Q: What does r2SCAN+D3(BJ) give for the (0001) O<sub>3</sub>Rh<sub>2</sub> surface (R-3c, #167) (9.3 Å thick film)?
A: The surface formation energy is 1.86 J m⁻².

Task: estimate the CHGNet 0.3.0 (machine-learned potential) result for the (10-10) NTa<sub>2</sub> surface (P-31m, #162) (18.2 Å thick film).
Answer: surface formation energy 1.62 J m⁻²

Q: What does PET-OMat-S+D3(BJ) (machine-learned potential) give for the (010) surface of InAlP2 (Pmc21) (6.9 Å film)?
A: The surface formation energy is 0.81 J m⁻².

Task: estimate the PBEsol result for the (11-20) surface of GaAl4P4As (R3m) (3.9 Å film).
Answer: surface formation energy 0.75 J m⁻²

As measured, the (110) surface of AsGa (F-43m) has a surface energy of 0.86 J/m² (zinc-blende, (110) face).
Q: What does PBEsol give for the (110) zincblende AsGa surface (10.0 Å thick film)?
A: The surface formation energy is 0.69 J m⁻².

Q: What does r²SCAN give for the (001) rocksalt PbTe surface (16.1 Å thick film)?
A: The surface formation energy is 0.22 J m⁻².

Task: estimate the PET-OMat-S (machine-learned potential) result for the (11-20) CuPt-ordered GaInP<sub>2</sub> surface (R3m, #160) (4.0 Å thick film).
Answer: surface formation energy 0.48 J m⁻²

Task: estimate the PBEsol result for the (010) Ge<sub>2</sub>Na<sub>6</sub>Zn surface (C2/m, #12) (10.4 Å thick film).
Answer: surface formation energy 0.44 J m⁻²

Q: What does LDA give for the (110) zincblende SZn surface (3.9 Å thick film) (remark: doubtful: it includes the strain energy of another functional's geometry)?
A: The surface formation energy is 0.52 J m⁻².

Q: What does LAK give for the (010) surface of Ta2O5 (Cmmm) (19.5 Å film) (remark: doubtful: it includes the strain energy of another functional's geometry)?
A: The surface formation energy is 0.75 J m⁻².

Q: What does PET-OMat-S (machine-learned potential) give for the (001) Au<sub>2</sub>Pd surface (Cmcm, #63) (6.2 Å thick film)?
A: The surface formation energy is 1.13 J m⁻².

Q: What does EAM (force field) give for the (11-20) surface of Cu4Al3 (R-3m) (5.4 Å film)?
A: The surface formation energy is 1.22 J m⁻².

Task: estimate the MACE-MPA-0 (machine-learned potential) result for the (11-20) surface of GaAl4As3Sb2 (R3m) (6.2 Å film).
Answer: surface formation energy 0.52 J m⁻²

Q: What does PBEsol give for the (10-10) C<sub>3</sub>Hf<sub>2</sub>Zr surface (P-3m1, #164) (11.3 Å thick film)?
A: The surface formation energy is 4.19 J m⁻².

Task: estimate the PBEsol result for the (100) SbSe<sub>3</sub> surface (P4/mmm, #123) (8.7 Å thick film).
Answer: surface formation energy 0.12 J m⁻²

Task: estimate the PBEsol result for the (110) face of coloradoite (HgTe) (11.6 Å thick film).
Answer: surface formation energy 0.19 J m⁻²

Task: estimate the RPBE result for the (010) AsIn<sub>3</sub>P<sub>2</sub> surface (Imm2, #44) (6.4 Å thick film).
Answer: surface formation energy 0.53 J m⁻²

Measurements on O2Ti (rutile, P42/mnm) find a mean surface energy of 2.2 J/m² (surface enthalpy).
Task: estimate the WC result for the (100) rutile O<sub>2</sub>Ti surface (P4<sub>2</sub>/mnm, #136) (11.5 Å thick film) (remark: doubtful: it includes the strain energy of another functional's geometry).
Answer: surface formation energy 0.85 J m⁻²

Task: estimate the SevenNet-0 (machine-learned potential) result for the (100) InN<sub>2</sub>Y surface (P4/nmm, #129) (3.4 Å thick film).
Answer: surface formation energy 1.23 J m⁻²

Task: estimate the PBE result for the (100) Ge<sub>5</sub>PbSi<sub>4</sub> surface (I-4m2, #119) (6.1 Å thick film) (remark: doubtful: the cells may differ in a second way, such as a distortion that only some of them made, so their differences needn't come from the stated change).
Answer: surface formation energy 0.76 J m⁻²

Q: What does PBE give for the (11-20) HgMgTe<sub>3</sub>Zn surface (P3m1, #156) (4.5 Å thick film)?
A: The surface formation energy is 0.24 J m⁻².

Q: What does LDA give for the (11-20) InO<sub>4</sub>ScZn surface (R3m, #160) (8.5 Å thick film) (remark: doubtful: it includes the strain energy of another functional's geometry)?
A: The surface formation energy is 1.30 J m⁻².

Q: What does MACE-MPA-0 (machine-learned potential) give for the (110) GaInN<sub>4</sub>Sc<sub>2</sub> surface (P4/mmm, #123) (6.7 Å thick film)?
A: The surface formation energy is 0.95 J m⁻².

Task: estimate the PBEsol result for the (001) C54 Ge<sub>2</sub>Ti surface (Fddd, #70) (10.9 Å thick film).
Answer: surface formation energy 1.76 J m⁻²

Task: estimate the vdW-DF-C09 result for the (100) N<sub>6</sub>Ti<sub>5</sub>Zr surface (C2/m, #12) (12.8 Å thick film) (remark: doubtful: it includes the strain energy of another functional's geometry).
Answer: surface formation energy 2.08 J m⁻²

Task: estimate the r2SCAN+rVV10 result for the (001) gamma-CuTi-type AgZr surface (19.6 Å thick film).
Answer: surface formation energy 2.69 J m⁻²

Task: estimate the PBE result for the (100) Ge<sub>2</sub>Pt surface (Pnnm, #58) (11.5 Å thick film) (remark: doubtful: it includes the strain energy of another functional's geometry).
Answer: surface formation energy 1.48 J m⁻²

Task: estimate the revPBE result for the (010) monoclinic HfO<sub>2</sub> surface (10.4 Å thick film) (remark: doubtful: it includes the strain energy of another functional's geometry).
Answer: surface formation energy 2.35 J m⁻²

Task: estimate the r²SCAN result for the (0001) AlSc<sub>3</sub> surface (P6<sub>3</sub>/mmc, #194) (5.0 Å thick film).
Answer: surface formation energy 1.36 J m⁻²

Q: What does PBE give for the (110) GeSiTi surface (F222, #22) (6.4 Å thick film)?
A: The surface formation energy is 1.52 J m⁻².

Q: What does PET-OMAD-S (machine-learned potential) give for the (010) CdSSe<sub>2</sub>Zn<sub>2</sub> surface (Cm, #8) (8.1 Å thick film)?
A: The surface formation energy is 0.37 J m⁻².

Q: What does MACE-MPA-0 (machine-learned potential) give for the (0001) α2-AlTi<sub>3</sub> surface (11.5 Å thick film)?
A: The surface formation energy is 1.75 J m⁻².